Computed values

[DFT-LDA] MoO2Cl2, N substituting for O (site 2 of 2) in a sheet, 25% N: total spin moment per cell = 1 Bohr magnetons, maximum site-projected spin moment = 0.322 Bohr magnetons
[AM05] rocksalt tin(II) selenide (Fm-3m), point defect Rh(Sn), substitution level 1/27 (remark: doubtful): total spin moment per cell = 0.248 Bohr magnetons, maximum site-projected spin moment = 0.168 Bohr magnetons
[DFT (PBEsol)] Gd7RuI12 (R-3), point defect Br(I) (site 2 of 2), Br doping level: 4.17% (remark: doubtful): total spin moment per cell = 100.8 Bohr magnetons, maximum site-projected spin moment = 6.987 Bohr magnetons
[DFT-LDA] chalcopyrite-type CuPN2, point defect Ni(Cu), substitution level 1/16: total spin moment per cell = 1 Bohr magnetons, maximum site-projected spin moment = 0.793 Bohr magnetons